Zn–O cleavage by H3PO4(aq) in Zn(OH)(H2O)2–OZn(OH)(H2O)2 (In, Ga, Zn or Sn oxide model cluster, e.g. for IGZO or ITO), 3 additional explicit water molecules, 1 M etchant, pathway in which the metal first binds the incoming group
functional: ωB97M-V/SMD//B3LYP-D4
remark: this method missed its lab check; the change with temperature is unreliable; the metal has fewer neighbors than in many solids, so may react far more easily than its film; the metal may hold too few waters; ωB97M-V's barriers on metals are below measured ones; forms with a further bridge, which can be much lower, were left out
Gibbs free energy barrier at 80 °C (largest rise from the reactants or any preceding minimum): 31.9 kJ/mol
log10(k_Eyring/s⁻¹) per bond at 80 °C with 1 mol/L etchant: 8.2
Gibbs free energy barrier at 160 °C (largest rise from the reactants or any preceding minimum): 32.7 kJ/mol
log10(k_Eyring/s⁻¹) per bond at 160 °C with 1 mol/L etchant: 9.0

one Ta atom on substrate-free monolayer 1H-MoS2 with a Mo-centred vacancy complex that includes all six S neighbours, three from each face, at the saddle point for penetration through the sheet
functional: r2SCAN+rVV10
E_def of the sheet: 1.40 eV